Computed values

With GGA-PBEsol, we obtain for Pd₂Ni₆GeSi₇ in No. 6 a shortest Ni–X distance (X in the first shell) of 2.239 Å and a longest Ni bond length in the first coordination shell of 2.827 Å. Calculations on CaHfNi₄Si₄ in No. 12 with GGA-PBEsol yield a shortest Ni–X distance (X in the first shell) of 2.223 Å and a longest Ni bond length in the first coordination shell of 2.322 Å. With GGA-PBEsol, we obtain for PtNi3Si4 in Pm a shortest Ni–X distance (X in the first shell) of 2.238 Å and a longest Ni bond length in the first coordination shell of 2.761 Å. With LDA, we obtain for Ti₂PtNiSi₄ in No. 6 a shortest Ni–X distance (X in the first shell) of 2.258 Å and a longest Ni bond length in the first coordination shell of 2.369 Å.